PBEsol gives chalcopyrite CdSiAs2 (space group I-42d) an electron band mass of 0.05 m0.
PBEsol gives a free-standing 2D crystal of BiSbS₃ a conduction band minimum below the vacuum level of 5.40 eV.